Computed values

Q: What does r²SCAN give for NbPtSi (P-62m)?
A: The 450 nm reflectance is 46 %, the 550 nm reflectance is 52 %, the 633 nm reflectance is 50 % and the 650 nm reflectance is 50 %.

Task: estimate the r²SCAN result for V4GeSiC2 (P-6m2).
Answer: incompressibility 208 GPa